Simulation summary

kinetic Monte Carlo on the mean of r2SCAN and BEEF-vdW run on chemisorbed oxygen on Nb(110) dosed at 400 K with 30 L of O2 (remark: a bulk oxide is more stable) finished: oxygen coverage = 0.86 ML
kinetic Monte Carlo on BEEF-vdW (VASP) run on chemisorbed oxygen on Rh(111) dosed at 600 K with 300 L of O2 finished: oxygen coverage = 0.46 ML
kinetic Monte Carlo on the mean of r2SCAN and BEEF-vdW run on chemisorbed oxygen on Os(0001) dosed at 250 K with 1000 L of O2 finished: oxygen coverage = 0.69 ML
kinetic Monte Carlo on the mean of r2SCAN and BEEF-vdW run on chemisorbed oxygen on Ti(0001) dosed at 450 K with 10 L of O2 finished: oxygen coverage = 0.49 ML
kinetic Monte Carlo on the mean of r2SCAN and BEEF-vdW run on chemisorbed oxygen on W(110) dosed at 200 K with 30 L of O2 finished: oxygen coverage = 0.97 ML
kinetic Monte Carlo on the mean of r2SCAN and BEEF-vdW run on oxygen on Ta(110), after 300 L of O2 at 600 K (remark: a saddle wasn't confirmed) finished: oxygen coverage = 1 ML
kinetic Monte Carlo on r2SCAN (VASP) run on oxygen on a monolayer of Rh on Ru(0001), after 250 L of O2 at 200 K finished: oxygen coverage = 0.37 ML
kinetic Monte Carlo on r2SCAN (VASP) run on oxygen adsorbed on a single atomic layer of platinum on ruthenium (0001) after a dose of 3 langmuir of O2 at 250 kelvin finished: oxygen coverage = 0.00 ML
kinetic Monte Carlo on r2SCAN (VASP) run on chemisorbed oxygen on Mo(110) dosed at 450 K with 1 L of O2 finished: oxygen coverage = 0.03 ML